At the r²SCAN on r²SCAN+rVV10 geometries level, the reaction Si-N + H2 → Si-H + H-N of one molecule with one Si-N bond in amorphous phase of Hf$_2$Si$_2$O$_5$N$_2$ (at one 1.68 Å bond picked for a low transition state, with the attacked Si bonded to 2 O and 2 N, and the leaving N to 2 Si and 1 Hf at angles of 121° and 128° to the bond) (remark: not checked against measurements; a learned potential made the glass; the search is unsure in glasses with a metal) shows an energy of the molecule beside the bond before it reacts (relative to the free gas and the empty glass) of 0.36 eV.
According to PBE0-D3(BJ) on r²SCAN+rVV10 geometries, the reaction Si-H + CH3OH → Si-OCH3 + H2 of one molecule with one Si-H bond in hydrogenated amorphous silicon, with 10% H (modelled as H12Si108) (at one 1.5 Å bond picked for a low transition state, with the attacked Si bonded to H at 1.50, Si at 2.32, Si at 2.36 and Si at 2.37 Å, and the leaving H to 1 Si) (remark: not checked against measurements; a learned potential made the glass; other bonds change too; some cells of the glass have a lower form) has an energy of the molecule beside the bond before it reacts (relative to the free gas and the empty glass) of -0.44 eV.
According to r²SCAN+rVV10, the reaction Si-O + HBr → Si-Br + H-O of one molecule with one Si-O bond in amorphous Si$_{36}$F$_8$O$_{68}$ representing fluorosilicate glass (SiOF) with 7 at.% F (for a single 1.62 Å bond selected for its low transition-state energy, attacked Si coordinated by 1 F and 3 O, leaving O by 2 Si, Si–O–Si angle 122°) (remark: not checked against measurements; the glass is a bond-switching model) has an energy of the molecule beside the bond before it reacts (relative to the free gas and the empty glass) of 0.04 eV.
According to r²SCAN on r²SCAN+rVV10 geometries, the reaction Mg-O + NH3 → Mg-NH2 + H-O of one molecule with one Mg-O bond in amorphous phase of MgSiO$_3$ (for cleavage of one typical Mg–O bond of length 2.19 Å, Mg center bound to 6 O, departing O bound to 1 Si and 3 Mg, angles at O of 90°, 90° and 99° to the bond) (remark: not checked against measurements; a learned potential made the glass; other bonds change too; the search is unsure in glasses with a metal) has an energy of the molecule beside the bond before it reacts (relative to the free gas and the empty glass) of -0.70 eV.